Within HSE06 on r2SCAN geometries, an In atom (neighbours O at 2.07, 2.10, 2.17 and 2.21 Å; H at 1.82 Å; nearest metal Zn at 3.13 Å; 1.82 Å from the defect) at an O vacancy holding two H (charge 0; as two H on metals; the missing O was bonded to 1 In and 3 Zn; nearest metals In at 2.0 Å, Zn at 2.1 Å, Zn at 2.1 Å, Zn at 2.3 Å and In at 3.3 Å) in amorphous In-Zn oxide (In:Zn = 1:3) (remark: such values missed their lab check, which had only other elements; a learned potential made the glass; the sign means little, as η is near 1) is found to have a ¹¹⁵In NMR quadrupolar coupling parameter C_Q of -186 MHz and an asymmetry parameter η of the electric field gradient tensor of 0.98. Within r2SCAN+rVV10, a C atom (in C2H3O2; bonded to 3 H and C) of reacted acetic acid (split into C2H3O2 (on Zn) and H (on F)) on fluorinated wurtzite ZnO(0001), with 5.6 bridging F per nm² (coverage 0.92 per nm²) (remark: the slab has an unscreened polarization field; other products may be lower) is found to have a d(C–H) of 1.09 Å, a bond distance R(C–C) of 1.49 Å and a height relative to the topmost heavy atom of the surface before adsorption of 2.6 Å. Within HSE, a non-defective O atom near the HfO2/Si(001) interface (1.2 Å into the amorphous HfO2 from interface 2, the lower (001) face of Si against HfO2, total charge +1, reaction: H in a bond of the channel → H on the interface's O) (remark: one path at one site in one model; not checked against measurements) is found to have a back-reaction barrier, Eb,rev of 1.90 eV. Within HSE, Be on Al's site in α-Al2O3 [R-3c] (charge +1, spin 1, about C1 symmetry, nucleus: O with 3 Al at 1.89 to 1.98 Å, with the most spin, mean of 2 alike) is found to have a spin-up minus spin-down p occupation in the atom's PAW sphere of 0.637 electrons. Within r2SCAN + one-dimensional multiphonon theory with HSE06 coupling, the Ti–vacancy complex (Ti_Ga–V_O) in β-gallia (Ga site with 6 O neighbours at a mean 2.00 Å and O site with 3 Ga neighbours at a mean 1.87 Å, magnetic moment 1 μ_B at q = +2 and 0 μ_B at q = +1, metastable configuration at q = +2) (remark: one charge is never the lowest (negative U); the pair isn't bound at some charges; other routes probably dominate; such values missed their lab check badly, and real capture can be far faster) is found to have a direct non-radiative multiphonon capture cross-section for electrons at room temperature, defect initially in charge state +2 of 1.1e-14 cm². InAlP2 (P-4m2) with Be on 3.12% of the In sites (3.4×10²⁰ cm⁻³) (ordered alloy, periodic array of neutral dopants, at the undoped r2SCAN lattice, no spin-orbit coupling) was studied in TASK on r2SCAN geometries (remark: not checked against measurements), where its rms hole–impurity matrix element times supercell volume at momentum transfer 0.48 Å⁻¹, 0.17 eV from the band edge equals 55 eV Å³. Within LAK on r2SCAN geometries, an In atom (neighbours O at 2.04, 2.07, 2.13 and 2.15 Å; nearest metal Zn at 3.14 Å; 2.51 Å from the defect) at an O vacancy with one H 4.2 Å away (charge 0; as H on metal; the missing O was bonded to 1 In and 2 Ga; the metals nearest to the vacant site are In at 1.9 Å, Zn at 2.0 Å, In at 2.4 Å, In at 2.5 Å and Ga at 3.4 Å) in amorphous mixed oxide of indium, gallium and zinc in the atomic proportions 4:1:1 (remark: a learned potential made the glass; the structure isn't a minimum in HSE06; this form is never the stable one in HSE06) is found to have an integrated s spin density within the atom's PAW sphere of -0.003 electrons, an on-site p spin magnetisation within the PAW radius of -0.002 electrons and a d-orbital spin population in the atom's PAW sphere of 0.005 electrons. a vertically stacked bilayer of ZrSSe over ZrS2 (ZrSSe ordered S-Zr-Se from below) in AbC AbC stacking (bottom-up stacking notation, uppercase anions, strained into a commensurate 1×1 cell) was studied in rev-vdW-DF2 (remark: not checked against measurements), where its dipole potential step (upper vacuum relative to lower vacuum) equals -15.5 mV, its ω_shear (rigid layers) equals 19.7 cm-1 and its layer-breathing mode (LBM) frequency for rigid layers equals 39.6 cm-1. Within r²SCAN, a Zn atom (bonded to 5 O; 3.93 Å from the defect) at interstitial H (charge -1; as H on metal; nearest metals In at 1.9 Å, In at 2.1 Å, Ga at 2.8 Å, In at 3.0 Å and Ga at 3.0 Å) in amorphous mixed oxide of indium, gallium and zinc in the atomic proportions 1:4:1 (remark: not checked against measurements; a learned potential made the glass; usually not the lowest form at this charge; without the cell's charged background, about 0.2 eV higher per unit of positive charge; with the core hole its sign may differ) is found to have a Zn 1s BE shift (initial state only) vs. mean Zn BE of the defect-free film of -0.28 eV and a Zn 1s BE shift (initial state only, same atom, defective minus pristine) of -0.23 eV. A C atom (bonded to H and 2 C, and to Ga of the surface) of intact adsorbed hexafluoroacetylacetone (enol) on pristine GaN (10-10) facet (adsorbed at an areal density of 1.01/nm²) was studied in PBEsol ΔSCF on r2SCAN+rVV10 geometries (remark: its lab check passed, but had no case like this; at best metastable, as a reacted form is lower), where its BE(C 1s) relative to E_vac of the surface prior to adsorption (single-line experimental calibration) equals 289.73 eV. Within ωB97M-V//r2SCAN+rVV10, the ligand transfer F* + Al(C2H5)3 → C2H5* + AlF(C2H5)2, which hands C2H5 to a top Al atom (originally bonded to 4 F and 2 O) on amorphous AlOF (1.39 nm² cell) (remark: r2SCAN+rVV10 missed its lab check on barriers; a higher saddle may lie on the way; a lower path may exist; a more strongly bound state lies off this path; one site of one small amorphous model; the saddle may be that of another motion; the starting site has a lower form) is found to have an Ea,overall (largest rise from any state to a later one, incl. desorption) of 1.58 eV. Within RPBE//rev-vdW-DF2, C2H5* on Al-terminated D0₂₃ (tI16) ZrAl3(110) (remark: the same calculation in rev-vdW-DF2 missed its lab check) is found to have a reaction energy of formation from gaseous CH4 and gaseous H2 of 1.47 eV. Within ωB97X-D3(BJ), the reactant complex of the gas-phase protolysis Hf(OH)3Cl + H2O → Hf(OH)4 + HCl (singlet) is found to have a H-Cl internuclear distance for the bond formed in going from reactants to products of 2.66 Å and a Mayer bond index of the H-Cl bond that the reaction creates of 0.03. Within harmonic transition-state theory on RPBE//rev-vdW-DF2, the reaction Hf(CH3)2(NH3)Cp2* → Hf(CH3)2Cp2* + NH3* on Hf/N-terminated HfN(100) (remark: an adsorbate's ring lies on the surface, and has nearly left its metal; no saddle was found on the path) is found to have a log10(kf/s⁻¹) at 200 °C of 13.0, a log10(kf/s⁻¹) at 300 °C of 13.1 and a log10(kf/s⁻¹) at 400 °C of 13.1. Within PBE0-D3(BJ) on r2SCAN+rVV10 geometries, one Ar atom in vitreous Y2O3 (lowest-energy site in one cell, centered 2.04 Å from the nearest atom of the pristine glass, shortest contact Ar–O 2.91 Å) (remark: not checked against measurements; a learned potential made the glass; bonds of the glass change) is found to have an energy of solution from the gas phase (negative if energetically favourable) of 0.46 eV. Within RPBE//r2SCAN+rVV10, initially clean Si(100)-p(2×2) with buckled dimers after adsorption of 3.4 N atoms per nm² (in-plane supercell area: 1.18 nm2) (remark: a rebuilt layer, which a real surface needn't reach; r2SCAN+rVV10 missed its lab check on level shifts) is found to have a modification-induced vacuum level shift, measured against the potential deep inside the slab of -0.16 eV.